LAK on r2SCAN geometries run on underdense amorphous InGaZnO₄ of density 5.24 g/cm³, H atom (of a hydroxyl; nearest O at 0.987 and 1.78 Å; its O has In at 2.13 Å (which has 5 O), In at 2.19 Å (6 O)) at interstitial H (charge +1; as a hydroxyl; nearest metals In at 2.6 Å, In at 2.6 Å, In at 2.9 Å, Ga at 3.1 Å and In at 3.1 Å) (remark: such values missed their lab check, which had only other elements; a learned potential made the glass) finished: C_Q(²H) = 0.225 MHz, quadrupolar asymmetry parameter ηQ = 0.12